Calculated properties

crystal; symmetry; case; method; result; expt.
ferropseudobrookite (FeTi2O5); -; nitrogen dopant on an oxygen site (next to 1 Fe and 3 Ti), 1 out of 30; r2SCAN meta-GGA; "unit-cell parameter a 3.762 Å; length of lattice vector b 9.703 Å; lattice constant c 10.04 Å; mean dopant-site bond length (CN = 4) 1.998 Å; ΔV/V (per-atom volumes) -0.100 %"; -
Ti4C3S; P6_3/mmc, #194; -; r2SCAN meta-GGA; "unit-cell parameter a 3.141 Å; lattice constant c 21.15 Å"; -
Th2Pd2In; P4/mbm, #127; -; r2SCAN meta-GGA; "unit-cell parameter a 7.895 Å; lattice constant c 3.858 Å"; -
Li6NCl3; P-3m1, #164; -; r2SCAN meta-GGA; "unit-cell parameter a 3.615 Å; lattice constant c 12.41 Å"; -
HgZn4Te5; I-4m2; As substituting for Te (site 1 of 3), 1 in 25; r2SCAN meta-GGA; "unit-cell parameter a 4.357 Å; lattice constant c 31.10 Å; mean dopant-site bond length (CN = 4) 2.408 Å; ΔV/V (per-atom volumes) -1.093 %"; -
MgCu8In3; P3m1, #156; lead dopant on an indium site (next to 12 Cu, 3 In and 1 Mg), 1 out of 9; r2SCAN meta-GGA; "unit-cell parameter a 5.051 Å; lattice constant c 7.902 Å; mean dopant-site bond length (CN = 16) 2.991 Å; ΔV/V (per-atom volumes) 1.017 %"; -
TiHf5NbC7; Cm, #8; nitrogen dopant on a carbon site (site 2 of 7), 1 out of 21; r2SCAN meta-GGA; "unit-cell parameter a 5.603 Å; length of lattice vector b 3.235 Å; lattice constant c 18.54 Å; mean dopant-site bond length (CN = 6) 2.273 Å; ΔV/V (per-atom volumes) -0.267 %"; -
Ca2Zn3; Immm, #71; aluminum dopant on a zinc site (site 1 of 2), 8.33% Al substitution; r2SCAN meta-GGA; "unit-cell parameter a 4.449 Å; length of lattice vector b 5.341 Å; lattice constant c 9.477 Å; mean dopant-site bond length (CN = 4) 2.626 Å; ΔV/V (per-atom volumes) 0.497 %"; -
Sr4Sb2O; I4mm; -; r2SCAN meta-GGA; "unit-cell parameter a 4.985 Å; lattice constant c 17.37 Å; ρ 4.692 g/cm³; average nearest-neighbor distance ⟨d_NN⟩ 2.868 Å; shortest interatomic contact 2.496 Å"; -
Co2AlSi2; P-3m1; Au substituting for Al, 1 in 6; r2SCAN meta-GGA; "unit-cell parameter a 3.930 Å; lattice constant c 4.584 Å; mean dopant-site bond length (CN = 6) 2.451 Å; ΔV/V (per-atom volumes) 1.908 %"; -
KSrNb2O6F; Immm; Hf substituting for Nb, 1 in 8; r2SCAN meta-GGA; "unit-cell parameter a 3.869 Å; length of lattice vector b 7.700 Å; lattice constant c 22.58 Å; mean dopant-site bond length (CN = 5) 2.028 Å; ΔV/V (per-atom volumes) 1.188 %"; -
LiMgInO3; Imm2, #44; -; r2SCAN meta-GGA; "unit-cell parameter a 3.098 Å; length of lattice vector b 4.265 Å; lattice constant c 9.286 Å"; -
Ta2Nb2V3C7; R-3m, #166; silicon dopant on a carbon site (next to 6 V), 14.3% Si substitution; r2SCAN meta-GGA; "unit-cell parameter a 3.081 Å; lattice constant c 56.76 Å; mean dopant-site bond length (CN = 6) 2.703 Å; ΔV/V (per-atom volumes) 8.364 %"; -
TaGeSb; P4/nmm, #129; -; r2SCAN meta-GGA; "unit-cell parameter a 3.742 Å; lattice constant c 8.165 Å; ρ 10.90 g/cm³; average nearest-neighbor distance ⟨d_NN⟩ 2.758 Å; shortest interatomic contact 2.646 Å"; -
DyNi2Ge2; I4/mmm; -; DFT (PBEsol); "unit-cell parameter a 4.026 Å; lattice constant c 9.665 Å"; a = 4.035, c = 9.758 Å (CeAl2Ga2 type)
Sc2Hf3NbN6; C2/m, #12; carbon dopant on a nitrogen site (site 1 of 2), 1 out of 18; r2SCAN meta-GGA; "unit-cell parameter a 5.519 Å; length of lattice vector b 9.574 Å; lattice constant c 5.496 Å; mean dopant-site bond length (CN = 6) 2.229 Å; ΔV/V (per-atom volumes) 0.447 %"; -
γ-TiAl; -; magnesium dopant on an aluminum site, 6.25% Mg substitution; r2SCAN meta-GGA; "unit-cell parameter a 2.822 Å; lattice constant c 4.072 Å; mean dopant-site bond length (CN = 12) 2.887 Å; ΔV/V (per-atom volumes) 0.985 %"; -
Nb2CrFe3; R-3m, #166; molybdenum dopant on a chromium site, 1 out of 4; DFT (PBEsol); "unit-cell parameter a 4.844 Å; lattice constant c 11.32 Å; mean dopant-site bond length (CN = 6) 2.404 Å; ΔV/V (per-atom volumes) 1.630 %"; -
MgHg2Zn3Te6; Cm, #8; arsenic dopant on a tellurium site (next to 3 Hg and 1 Zn), 16.7% As substitution; DFT (PBEsol); "unit-cell parameter a 22.77 Å; length of lattice vector b 4.316 Å; lattice constant c 7.257 Å; mean dopant-site bond length (CN = 4) 2.541 Å; ΔV/V (per-atom volumes) -4.108 %"; -
Ti5Ru6Zn; C2/m, #12; -; DFT (PBEsol); "unit-cell parameter a 7.451 Å; length of lattice vector b 12.80 Å; lattice constant c 4.290 Å"; -
W2PtPd3; Pmm2, #25; -; r2SCAN meta-GGA; "unit-cell parameter a 2.761 Å; length of lattice vector b 3.940 Å; lattice constant c 8.225 Å; ρ 16.37 g/cm³; average nearest-neighbor distance ⟨d_NN⟩ 2.719 Å; shortest interatomic contact 2.694 Å"; -
alpha-quartz GeO2; -; selenium dopant on an oxygen site, 2.08% Se substitution; HSE06 hybrid DFT; "unit-cell parameter a 5.088 Å; lattice constant c 5.738 Å; mean dopant-site bond length (CN = 2) 2.280 Å; ΔV/V (per-atom volumes) 2.496 %"; -
CaAu2Si2; I4/mmm, #139; -; r2SCAN meta-GGA; "unit-cell parameter a 4.332 Å; lattice constant c 10.05 Å; ρ 8.636 g/cm³; average nearest-neighbor distance ⟨d_NN⟩ 2.601 Å; shortest interatomic contact 2.311 Å"; a = 4.32, c = 10.02 Å (ThCr2Si2 type, single crystal, X-ray diffraction)
ScMo2Al4; I4/mmm; -; r2SCAN meta-GGA; "unit-cell parameter a 6.606 Å; lattice constant c 5.293 Å"; -